Simulation summary

Calculations on LaCeB4C4 in P4/m, #83 with DFT (PBEsol) (remark: doubtful: it includes the strain energy of another functional's geometry) yield an E_mix (ref. CeB2C2 and LaB2C2, both P4/mbm) of 13.52 meV/atom.
Calculations on CeSnO4 in I41/amd, #141 with DFT (PBE) yield a static dielectric constant ε0 of 38.
As measured, SiC (R3m) has a band gap of 2.73 eV (24R, 8 K, exciton energy gap). With mBJ, we obtain for 24R-SiC in R3m a theoretical largest gap near EF of 2.683 eV and a theoretical electronic gap between occupied and empty levels of 2.683 eV.
With DFT (PBEsol), we obtain for neutral Li_Cu (site 1 of 2) in LiCu3 in I4/mmm, #139 (32-atom cell, Li-rich growth conditions) a defect formation enthalpy ΔHf of 0.0 eV.
With DFT (PBE), we obtain for a (010) thin film of NiCu2 (around 7 Å in thickness) (remark: doubtful) a DOS within ~0.2 eV of EF of 0.777 states/eV per atom.
Calculations on Ga3AlIn2N6 in P31m, #157 with DFT (PBEsol) yield a softest optical mode frequency at q = 0 (negative if unstable) of 116.8 cm⁻¹.
With DFT (PBE), we obtain for GeSi3 in P3m1 a theoretical largest gap near EF of 0.337 eV and a theoretical electronic gap between occupied and empty levels of 0.337 eV.
With PET-MAD-S 1.6 (machine-learned potential), we obtain for neutral V_Ti in ZrTi2N3 in P-3m1, #164 (24-atom simulation cell, with respect to the elemental phases) a defect formation enthalpy ΔHf of 3.5 eV.
Calculations on a two-dimensional structure of bismuth(III) telluride with DFT (PBE) yield an E_vac − E_VBM of 5.4 eV.
With DFT (LDA), we obtain for the (100) surface of HfZrO4 in Pmmn (3.5 Å film) a surface energy σ of 1.2 J/m2.
With DFT (PBEsol), we obtain for neutral Al_P (next to 2 Al and 2 In) in InAl2P3 in Imm2, #44 (supercell of 30 atoms) (remark: doubtful: the moment doesn't fit the electron count, so bands are partly filled on this k-mesh) a total spin magnetic moment of the cell of 0.666 μB and a maximum spin magnetic moment on a single atom of 0.052 μB.
With MACE-MPA-0 (machine-learned potential), we obtain for La3Rh3Sn2Sb in Amm2, #38 a bulk modulus K of 91 GPa.
Measurements on Zn2SiO4 (willemite, R-3) find a band gap of 5.4 eV. With PBE0, we obtain for zinc orthosilicate in Pbam, #55 a theoretical minimum vertical band gap of 5.041 eV.
With DFT (LDA), we obtain for a two-dimensional structure of Ga2TeSe in R3m, #160 (3-layer-thick film) a cleavage energy of 0.2 J/m2.
With rev-vdW-DF2, we obtain for neutral V_Al in nickel monoaluminide in R-3m, #166 (biaxially strained by +1.6% in the (0001) plane ({111} in cubic notation), cell of 32 atoms) a DOS within ~0.4 eV of EF of 0.554 states/eV per atom.
Calculations on HfTiZrNbO8 in P2, #3 with DFT (r2SCAN) yield a DOS within ~0.4 eV of EF of 0.242 states/eV per atom, a DOS spin polarization near EF of 77.20 % and a maximum spin magnetic moment on a single atom of 0.551 μB.